Within DFT-r2SCAN, Rh2FeSi (#139) is found to have a formation energy of -0.6 eV per atom. Within DFT-r2SCAN, Fe2ReN3 (#187) is found to have a formation energy of 0.0 eV per atom. Within DFT-r2SCAN, MnCuGa4 (#131) is found to have a formation energy of -0.1 eV per atom. Cs4Fe3RuO8 (#81) was studied in DFT-r2SCAN, where its formation energy equals -1.6 eV per atom. Within DFT-r2SCAN, T2-MgAl2C2 is found to have a formation energy of -0.2 eV per atom. Fe2CuSi (#216) was studied in DFT-r2SCAN, where its formation energy equals -0.1 eV per atom. Within r2SCAN+rVV10, ThNBr (#194) (no spin) is found to have a formation energy of -1.9 eV per atom. Within DFT-r2SCAN, B8 BeTe is found to have a formation energy of 0.1 eV per atom.